DFT results

According to DFT (r2SCAN), TaVMn<sub>2</sub>Ir<sub>2</sub>Al<sub>2</sub> [P-4m2, No. 115] has a bulk modulus of 252 GPa.
At the r2SCAN+U level, SrCa<sub>7</sub>Mn<sub>6</sub>Cr<sub>2</sub>O<sub>23</sub> [P1, No. 1] shows a formation energy of -2.57 eV per atom.